We ran optB88-vdW on In3GaAl2P2As4 (P1) (remark: doubtful: it includes the strain energy of another functional's geometry) and found that its energy of mixing from Ga2AlPAs2 and In2AlPAs2 in the Cm structure is 3.964 meV/atom.